DFT results

crystal	case	method	remark	result
AlClF adsorbed on the Al/Rh termination of RhAl(110)	-	rev-vdW-DF2	this method missed its lab check	ΔE_form (ref. Al(s), HCl(g), HF(g), H2(g)) -4.14 eV
interstitial H atom in the vicinity of the a-SiO2/a-InGaZnO4 interface	0.9 Å into the amorphous InGaZnO4 from interface 1, bonded to 1 O at charge +1, bonded to 2 Ga at charge -1, Fermi level at the VBM of amorphous InGaZnO4, against H2 molecules	r2SCAN	one site in one model; not checked against measurements	E_form(q = +1) -2.33 eV; E_form(q = 0) 2.31 eV; E_form(q = -1) 3.15 eV
interstitial Cl in amorphous Ga2O3	at a site where it rests at charge -1 as a chloride ion, with Cl bonded to Ga at 2.20 Å, Fermi level at the conduction band minimum, against ½Cl2	HISS	a learned potential made the glass; not checked against measurements; one site in one model	E_form, charge state -1 -2.08 eV
O_i in a-InGaZnO4	at a site where it rests at charge 0 as a peroxide ion, with O bonded to Ga at 1.91 Å, In at 2.13 Å, and O bonded to In at 2.19 Å, In at 2.33 Å, Fermi level at the conduction band minimum, against ½O2	DD-PBE0	a learned potential made the glass; not checked against measurements, and a related check on crystals missed; one site in one model; includes a lasting rearrangement of the glass	E_form, charge state -2 -1.90 eV
ruthenium adatom on Ru(0001) with preadsorbed oxygen at an areal density of 11.8 O atoms/nm²	1.02 nm² cell	rev-vdW-DF2	this method missed its lab check on clean surfaces	ΔEf (reference: Ru(s)) 2.04 eV; adsorption energy difference from the bare surface (positive if weaker) 0.70 eV
MoNCl3 bound to the (001) face of β-Mo2N terminated by both molybdenum and nitrogen	-	RPBE//rev-vdW-DF2	the same calculation in rev-vdW-DF2 missed its lab check	ΔE_form (ref. Mo(s), HCl(g), NH3(g), H2(g)) -3.40 eV
AlH2 adsorbed on the Al/Ir termination of IrAl(110)	-	RPBE//rev-vdW-DF2	the same calculation in rev-vdW-DF2 missed its lab check; a bond is so stretched that an adsorbate may be little more than its pieces	formation energy relative to Al(s) and H2(g) -1.66 eV
CH3CH2CH adsorbed on Pt(111)	-	RPBE//rev-vdW-DF2	the same calculation in rev-vdW-DF2 missed its lab check	formation energy relative to CH4(g) and H2(g) 2.74 eV
SiF2I adsorbed on Ni/Si-terminated NiSi(010) (axes b < a < c)	-	rev-vdW-DF2	this method missed its lab check	E_form using HF, SiH4, HI and H2 gases as references -4.27 eV
surface-bound WO(OH)Cl2 on silicon-terminated tetragonal WSi2(112)	-	RPBE//rev-vdW-DF2	the same calculation in rev-vdW-DF2 missed its lab check; the surface itself rearranges	ΔE_form (ref. W(s), HCl(g), H2O(g), H2(g)) -1.87 eV
missing O atom near the interface of amorphous HfO2 with amorphous Al2O3	0.3 Å into the amorphous Al2O3 from interface 2, at a site bonded to 1 Al + 2 Hf, Fermi level at the VBM of amorphous HfO2, against O2 molecules	r2SCAN	one site in one model; the defect moves or rebonds away from this site; not converged with the cell's size; a lower structure may be missing; not checked against measurements	E_form(q = +2) -1.53 eV
interstitial O in amorphous In-Zn oxide (In:Zn = 1:3)	at a site where it rests at charge 0 as a peroxide ion, with O bonded to Zn at 1.98 Å, In at 2.18 Å, and O bonded to Zn at 1.94 Å, Zn at 2.08 Å, In at 2.27 Å, Fermi level at the conduction band minimum, against ½O2	r2SCAN	a learned potential made the glass; not checked against measurements, and a related check on crystals missed; one site in one model; includes a lasting rearrangement of the glass	E_form, charge state 0 0.67 eV
missing oxygen atom in amorphous In-Zn oxide with an In-to-Zn atomic ratio of 1:5	mean over sites, Fermi level at the conduction band minimum, against ½O2	HISS	a learned potential made the glass; not checked against measurements; some of its traps are shallow in r2SCAN, and may ionise in a larger cell	E_form, charge state 0 3.95 eV
interstitial N2 molecule in 5:1:6 amorphous In-Ga-Zn oxide (ratio In:Ga:Zn)	at a site beside a void where it rests at charge 0 as an N2 molecule, with N bonded to Zn at 2.42 Å, and N bonded to Zn at 2.36 Å, Fermi level at the conduction band minimum, against N2 gas	HSE06 (relaxed in HSE06)	a learned potential made the glass; not checked against measurements; without dispersion; one site in one model; includes a lasting rearrangement of the glass	E_form, charge state 0 1.90 eV
CHCHCHCHCHCC on Mo(110)	-	optB88-vdW//rev-vdW-DF2	the same calculation in rev-vdW-DF2 missed its lab check	formation energy relative to CH4(g) and H2(g) 5.15 eV
H_O (one H on an O site) in amorphous In-Ga-Zn oxide with In:Ga:Zn = 4:1:1	mean over sites, Fermi level at the conduction band minimum, against ½O2 and ½H2	HISS	a learned potential made the glass; not checked against measurements; some of its traps are shallow in r2SCAN, and may ionise in a larger cell	E_form, charge state -1 4.92 eV
CH3NCH adsorbed on Ni(111)	-	RPBE//rev-vdW-DF2	the same calculation in rev-vdW-DF2 missed its lab check	formation energy E_f with respect to gaseous CH4, NH3 and H2 3.07 eV
F interstitial in amorphous In-Ga-O (In:Ga = 1:1)	at a site where it rests at charge -1 as a fluoride ion, with F bonded to In at 2.17 Å, Ga at 2.24 Å, In at 2.62 Å, Fermi level at the conduction band minimum, against ½F2	HSE06	a learned potential made the glass; not checked against measurements; one site in one model; includes a lasting rearrangement of the glass	E_form, charge state -1 -2.88 eV
Ti(NH)I adsorbed on the N/Ti termination of TiN(100)	-	rev-vdW-DF2	this method missed its lab check	ΔE_form (ref. Ti(s), HI(g), NH3(g), H2(g)) -2.45 eV
SiH3SiHSiH3 adsorbed on Ru/Si-terminated CsCl-type RuSi(110) precovered with 1.2 dmbd per nm²	1.7 nm² cell, dmbd: 2,3-dimethylbutadiene	RPBE//rev-vdW-DF2	the same calculation in rev-vdW-DF2 missed its lab check on clean surfaces; a bond is so stretched that an adsorbate may be little more than its pieces; an adsorbed state may be short-lived	formation energy relative to SiH4(g) and H2(g) -1.10 eV
N on O's site in amorphous In-Ga-Zn oxide (In:Ga:Zn = 3:2:1)	at an O site originally bonded to Ga at 1.87 Å, Zn at 2.04 Å, Zn at 2.09 Å, In at 2.10 Å, Fermi level at the conduction band minimum, against ½N2 and ½O2	HSE06	a learned potential made the glass; not checked against measurements, and a related check on crystals missed; a single hole may be bound too weakly; one site in one model	E_form, charge state 0 5.13 eV
cyclo[CH(SiI)CHCHCHCH] adsorbed on Si-terminated NiSi2(111)	-	RPBE//rev-vdW-DF2	the same calculation in rev-vdW-DF2 missed its lab check	E_form using HI, SiH4, CH4 and H2 gases as references 5.89 eV
single N-for-O substitution in an amorphous oxide with cation composition In:Ga:Zn = 1:1:2	at an O site originally bonded to Ga at 1.86 Å, Ga at 1.88 Å, Zn at 1.99 Å, Fermi level at the conduction band minimum, against ½N2 and ½O2	r2SCAN	a learned potential made the glass; not checked against measurements, and a related check on crystals missed; one site in one model	E_form, charge state -1 3.88 eV
CoCl adsorbed on the Al/Co termination of CoAl(110)	-	optB88-vdW//rev-vdW-DF2	the same calculation in rev-vdW-DF2 missed its lab check; the program warned about an electronic state	formation energy E_f with respect to solid cobalt and gaseous HCl and H2 -0.66 eV